With r2SCAN, we obtain for oxygen substituting for fluorine (OF) in F6 Re1 Zn1 in No. 148 (O doping level: 16.7%) a lattice constant a of 5.113 Å, a lattice constant c of 13.87 Å, a mean distance from the doped site to its 2 nearest neighbours of 1.851 Å and a change in volume per atom of -0.013 %.
Calculations on Sb substituting for Sn (site 1 of 2) in Sn3SiO8 in Immm (1 in 9) with r2SCAN yield a lattice constant a of 6.165 Å, a lattice constant b of 6.559 Å, a lattice constant c of 6.580 Å, a mean distance from the doped site to its 6 nearest neighbours of 2.066 Å and a change in volume per atom of 1.088 %.